At the PBEsol level, Ga2Mg3Rh (010) [Immm, No. 71] (8.8 Å slab) shows a theoretical bandgap energy of 0.0 eV.
At the HSEsol level, AsCrMoP3 [Cm, No. 8] shows a theoretical bandgap energy of 0.0 eV.
At the BEEF-vdW level, AuPt2Sn4 [R-3m, No. 166] shows a theoretical bandgap energy of 0.0 eV.
According to r2SCAN, Cu2GaTi (110) [Fm-3m, No. 225] (6.3 Å slab) has a theoretical bandgap energy of 0.0 eV.
At the HISS level, Ga2Os (001) [Fddd, No. 70] (8.7 Å slab) shows a theoretical bandgap energy of 0.0 eV.
According to HSE06, GaZnZr4 (101) [P4/mcc, No. 124] (8.2 Å slab) has a theoretical bandgap energy of 0.0 eV.
At the DD-RSH-CAM level, GaO3Y [R-3c, No. 167] shows a theoretical bandgap energy of 7.2 eV.
According to MS0, Mg2HgSe3 [Cc] has a theoretical bandgap energy of 1.7 eV.
According to PBEsol+DMFT, Ni5Pd (10-10) [P-62m, No. 189] (3.8 Å slab) has a theoretical bandgap energy of 0.0 eV.
At the r2SCAN level, Bi2InSbTe6 (010) [Imm2, No. 44] (12.7 Å slab) shows a theoretical bandgap energy of 0.0 eV.
At the HISS level, the (001) surface of RbSrCl3 [Pnma] (11.4 Å film) shows a theoretical bandgap energy of 6.5 eV.
According to TM, a (110)-oriented film of Cu2HfIn (≈9 Å thick, Cu → Au substitution at the outermost Cu sites) has a theoretical bandgap energy of 0.0 eV.
According to PBEsol, Mg3Tb (110) [Fm-3m, No. 225] (5.1 Å slab) has a theoretical bandgap energy of 0.0 eV.
At the PBEsol level, the (100) surface of Cd6S5Te [C2] (12.6 Å film) shows a theoretical bandgap energy of 1.3 eV.
According to r2SCAN+D3(BJ)-ATM, Mo3Nb (110) [Fm-3m, No. 225] (11.2 Å slab) has a theoretical bandgap energy of 0.0 eV.
According to HSE06, Au2Cu4Pt3 (100) [C2/m, No. 12] (12.0 Å slab) has a theoretical bandgap energy of 0.0 eV.
According to HSEsol, PbSn5Te6 (010) [C2/m, No. 12] (6.7 Å slab) has a theoretical bandgap energy of 0.0 eV.
At the HSE06 level, MoNbW3 (010) [Fmm2, No. 42] (9.0 Å slab) shows a theoretical bandgap energy of 0.0 eV.
According to LDA, the (110) surface of ZnSiSb2 [I-42d] (8.5 Å film) (remark: doubtful: the gap is so narrow that the bands may be crossed or inverted) has a theoretical bandgap energy of 0.1 eV.
According to HISS, ordered PbS0.25Se0.75 [P21/m, No. 11] has a theoretical bandgap energy of 0.9 eV.
According to PBEsol, ordered In0.8Al0.2Sb [I-4m2, No. 119] has a theoretical bandgap energy of 0.0 eV.
According to r2SCAN, PdZn2Zr2 [P4/mbm, No. 127] has a theoretical bandgap energy of 0.0 eV.
At the HSE12s level, Ag2S3Si (100) [Cmc21, No. 36] (11.4 Å slab) shows a theoretical bandgap energy of 3.0 eV.
At the PBEsol level, Cr3WZr2 [R-3m, No. 166] shows a theoretical bandgap energy of 0.0 eV.